DFT results

r²SCAN run on CaCu2Mg2Si2 (R-3m, #166) finished: size of the Mg NMR quadrupolar coupling C_Q = 2.76 MHz, highest zero-field quadrupole resonance frequency of the Mg nuclei = 0.829 MHz, zz component of the Cu electric-field-gradient tensor in its principal axis system = 5.81 ×10²¹ V/m², η_Q(Cu) = 0.00, size of the Cu NMR quadrupolar coupling C_Q = 30.9 MHz, highest zero-field quadrupole resonance frequency of the Cu nuclei = 15.4 MHz
r²SCAN run on GeNiYb (Pnma, #62) finished: size of the Ge NMR quadrupolar coupling C_Q = 27.8 MHz, highest zero-field quadrupole resonance frequency of the Ge nuclei = 4.60 MHz
r2SCAN+rVV10 run on Cu2Se5Sr2Th (C2/m, #12) finished: size of the Cu NMR quadrupolar coupling C_Q = 5.81 MHz, highest zero-field quadrupole resonance frequency of the Cu nuclei = 2.90 MHz, zz component of the Th electric-field-gradient tensor in its principal axis system = -13.8 ×10²¹ V/m², η_Q(Th) = 0.85, size of the Th NMR quadrupolar coupling C_Q = 1036 MHz, highest zero-field quadrupole resonance frequency of the Th nuclei = 281 MHz
r²SCAN run on GaPdSr (P2_1/c, #14) finished: size of the Pd NMR quadrupolar coupling C_Q = 117 MHz, highest zero-field quadrupole resonance frequency of the Pd nuclei = 31.7 MHz, zz component of the Ga electric-field-gradient tensor in its principal axis system = -6.17 ×10²¹ V/m², η_Q(Ga) = 0.91, size of the Ga NMR quadrupolar coupling C_Q = 25.5 MHz, highest zero-field quadrupole resonance frequency of the Ga nuclei = 14.4 MHz
r2SCAN+rVV10 run on ordered Rb0.5K0.5SbS2 (C2, #5) finished: size of the K NMR quadrupolar coupling C_Q = 1.93 MHz, highest zero-field quadrupole resonance frequency of the K nuclei = 1.01 MHz
r²SCAN run on LaMg9Zn2 (I4_1/amd, #141) finished: size of the Zn NMR quadrupolar coupling C_Q = 5.77 MHz, highest zero-field quadrupole resonance frequency of the Zn nuclei = 1.53 MHz
r2SCAN+U run on CoMnO6Ru (P4_2nm, #102) finished: size of the Mn NMR quadrupolar coupling C_Q = 29.1 MHz, highest zero-field quadrupole resonance frequency of the Mn nuclei = 8.12 MHz, zz component of the Ru electric-field-gradient tensor in its principal axis system = 19.3 ×10²¹ V/m², η_Q(Ru) = 1, size of the Ru NMR quadrupolar coupling C_Q = 215 MHz, highest zero-field quadrupole resonance frequency of the Ru nuclei = 56.9 MHz
r2SCAN+rVV10 run on HfMgSe3 (Cmc2_1, #36) finished: size of the Hf NMR quadrupolar coupling C_Q = 478 MHz, highest zero-field quadrupole resonance frequency of the Hf nuclei = 102 MHz
r²SCAN run on Ta2NbW5 (I4/mmm) finished: size of the Nb NMR quadrupolar coupling C_Q = 11.2 MHz, highest zero-field quadrupole resonance frequency of the Nb nuclei = 1.86 MHz
r2SCAN+U run on RbSrNpBr6 (P-31c) finished: size of the Sr NMR quadrupolar coupling C_Q = 11.1 MHz, highest zero-field quadrupole resonance frequency of the Sr nuclei = 1.84 MHz, zz component of the Br electric-field-gradient tensor in its principal axis system = -6.50 ×10²¹ V/m², η_Q(Br) = 0.84, size of the Br NMR quadrupolar coupling C_Q = 48.5 MHz, highest zero-field quadrupole resonance frequency of the Br nuclei = 27.0 MHz
r2SCAN+rVV10 run on AgAlCl6Tl2 (P-3m1, #164) finished: size of the Al NMR quadrupolar coupling C_Q = 0.354 MHz, highest zero-field quadrupole resonance frequency of the Al nuclei = 0.106 MHz, zz component of the Cl electric-field-gradient tensor in its principal axis system = 6.86 ×10²¹ V/m², η_Q(Cl) = 0.82, size of the Cl NMR quadrupolar coupling C_Q = 13.5 MHz, highest zero-field quadrupole resonance frequency of the Cl nuclei = 7.49 MHz
r²SCAN run on Ni2PtSr (R-3m, #166) finished: size of the Ni NMR quadrupolar coupling C_Q = 14.0 MHz, highest zero-field quadrupole resonance frequency of the Ni nuclei = 7.01 MHz
r2SCAN+U+rVV10 run on Li2MoCl6 (R-3) finished: size of the Mo NMR quadrupolar coupling C_Q = 8.62 MHz, highest zero-field quadrupole resonance frequency of the Mo nuclei = 2.59 MHz, zz component of the Cl electric-field-gradient tensor in its principal axis system = 10.8 ×10²¹ V/m², η_Q(Cl) = 0.33, size of the Cl NMR quadrupolar coupling C_Q = 21.3 MHz, highest zero-field quadrupole resonance frequency of the Cl nuclei = 10.9 MHz
r²SCAN run on CuNiPd4 (P4/mmm, #123) finished: size of the Cu NMR quadrupolar coupling C_Q = 5.24 MHz, highest zero-field quadrupole resonance frequency of the Cu nuclei = 2.62 MHz
r²SCAN run on ordered Zr0.5Ti0.5Nb2 (P2/m, #10) finished: size of the Ti NMR quadrupolar coupling C_Q = 10.6 MHz, highest zero-field quadrupole resonance frequency of the Ti nuclei = 2.15 MHz
r²SCAN run on TaNbIrPd (Pmmm) finished: size of the Nb NMR quadrupolar coupling C_Q = 15.2 MHz, highest zero-field quadrupole resonance frequency of the Nb nuclei = 2.45 MHz, zz component of the Pd electric-field-gradient tensor in its principal axis system = -1.59 ×10²¹ V/m², η_Q(Pd) = 0.05, size of the Pd NMR quadrupolar coupling C_Q = 25.3 MHz, highest zero-field quadrupole resonance frequency of the Pd nuclei = 7.60 MHz
r²SCAN run on Ni2RhTa2 (P4/mbm, #127) finished: size of the Ni NMR quadrupolar coupling C_Q = 27.9 MHz, highest zero-field quadrupole resonance frequency of the Ni nuclei = 14.1 MHz, zz component of the Rh electric-field-gradient tensor in its principal axis system = 7.76 ×10²¹ V/m², η_Q(Rh) = 0.00
r²SCAN run on MoV2 (Fmmm, #69) finished: size of the Mo NMR quadrupolar coupling C_Q = 1.37 MHz, highest zero-field quadrupole resonance frequency of the Mo nuclei = 0.408 MHz
r²SCAN run on CuHfInSe3 (P2_1/m, #11) finished: size of the In NMR quadrupolar coupling C_Q = 39.2 MHz, highest zero-field quadrupole resonance frequency of the In nuclei = 6.44 MHz, zz component of the Hf electric-field-gradient tensor in its principal axis system = -6.20 ×10²¹ V/m², η_Q(Hf) = 0.40, size of the Hf NMR quadrupolar coupling C_Q = 505 MHz, highest zero-field quadrupole resonance frequency of the Hf nuclei = 106 MHz
r2SCAN+rVV10 run on BeCeCsSe4 (P2_1/m, #11) finished: size of the Be NMR quadrupolar coupling C_Q = 0.477 MHz, highest zero-field quadrupole resonance frequency of the Be nuclei = 0.254 MHz
r²SCAN run on CsO12Se2V3 (P6_3, #173) finished: size of the V NMR quadrupolar coupling C_Q = 8.07 MHz, highest zero-field quadrupole resonance frequency of the V nuclei = 1.66 MHz
r²SCAN run on ordered K0.5Li0.5F (P4/nmm, #129) finished: size of the Li NMR quadrupolar coupling C_Q = 0.052 MHz, highest zero-field quadrupole resonance frequency of the Li nuclei = 0.026 MHz
r²SCAN run on Na2LiAlH6 (R-3) finished: size of the Li NMR quadrupolar coupling C_Q = 0.0094 MHz, highest zero-field quadrupole resonance frequency of the Li nuclei = 0.0047 MHz, zz component of the Al electric-field-gradient tensor in its principal axis system = -0.008 ×10²¹ V/m², η_Q(Al) = 0.00, size of the Al NMR quadrupolar coupling C_Q = 0.029 MHz, highest zero-field quadrupole resonance frequency of the Al nuclei = 0.009 MHz
r2SCAN+rVV10 run on C12H9Cl2N5OZn2 (C2/c, #15) finished: size of the O NMR quadrupolar coupling C_Q = 6.49 MHz, highest zero-field quadrupole resonance frequency of the O nuclei = 1.76 MHz, zz component of the Cl electric-field-gradient tensor in its principal axis system = 11.1 ×10²¹ V/m², η_Q(Cl) = 0.13, size of the Cl NMR quadrupolar coupling C_Q = 22.0 MHz, highest zero-field quadrupole resonance frequency of the Cl nuclei = 11.0 MHz
r²SCAN run on EuGe2Zn2 (I4/mmm, #139) finished: size of the Zn NMR quadrupolar coupling C_Q = 7.17 MHz, highest zero-field quadrupole resonance frequency of the Zn nuclei = 2.15 MHz, zz component of the Ge electric-field-gradient tensor in its principal axis system = 8.00 ×10²¹ V/m², η_Q(Ge) = 0.00, size of the Ge NMR quadrupolar coupling C_Q = 37.9 MHz, highest zero-field quadrupole resonance frequency of the Ge nuclei = 6.32 MHz
r²SCAN run on TaTiZn2 (P4/mmm, #123) finished: size of the Ta NMR quadrupolar coupling C_Q = 1543 MHz, highest zero-field quadrupole resonance frequency of the Ta nuclei = 331 MHz, zz component of the Zn electric-field-gradient tensor in its principal axis system = -4.65 ×10²¹ V/m², η_Q(Zn) = 0.00, size of the Zn NMR quadrupolar coupling C_Q = 13.7 MHz, highest zero-field quadrupole resonance frequency of the Zn nuclei = 4.11 MHz
r²SCAN run on Cu2InS4Sn (I-42m, #121) finished: size of the S NMR quadrupolar coupling C_Q = 9.31 MHz, highest zero-field quadrupole resonance frequency of the S nuclei = 5.00 MHz
r²SCAN run on CaMg4Zn2 (R-3m, #166) finished: size of the Zn NMR quadrupolar coupling C_Q = 7.47 MHz, highest zero-field quadrupole resonance frequency of the Zn nuclei = 2.24 MHz
r²SCAN run on TaNb2C2 (Immm) finished: size of the Nb NMR quadrupolar coupling C_Q = 31.6 MHz, highest zero-field quadrupole resonance frequency of the Nb nuclei = 5.21 MHz, zz component of the C electric-field-gradient tensor in its principal axis system = 0.43 ×10²¹ V/m², η_Q(C) = 0.35
r²SCAN run on NNbO3Sr2 (Cmcm, #63) finished: size of the Nb NMR quadrupolar coupling C_Q = 16.8 MHz, highest zero-field quadrupole resonance frequency of the Nb nuclei = 2.80 MHz, zz component of the N electric-field-gradient tensor in its principal axis system = -3.37 ×10²¹ V/m², η_Q(N) = 0.07, size of the N NMR quadrupolar coupling C_Q = 1.66 MHz, highest zero-field quadrupole resonance frequency of the N nuclei = 1.28 MHz
r²SCAN run on BGa2Ir2Sr2 (C2/m, #12) finished: size of the Ga NMR quadrupolar coupling C_Q = 37.0 MHz, highest zero-field quadrupole resonance frequency of the Ga nuclei = 20.7 MHz, zz component of the B electric-field-gradient tensor in its principal axis system = -2.44 ×10²¹ V/m², η_Q(B) = 0.15, size of the B NMR quadrupolar coupling C_Q = 2.40 MHz, highest zero-field quadrupole resonance frequency of the B nuclei = 1.20 MHz
r²SCAN run on AsNb2Zr (Cmcm, #63) finished: size of the Nb NMR quadrupolar coupling C_Q = 41.4 MHz, highest zero-field quadrupole resonance frequency of the Nb nuclei = 6.76 MHz, zz component of the As electric-field-gradient tensor in its principal axis system = 2.21 ×10²¹ V/m², η_Q(As) = 0.17, size of the As NMR quadrupolar coupling C_Q = 16.6 MHz, highest zero-field quadrupole resonance frequency of the As nuclei = 8.34 MHz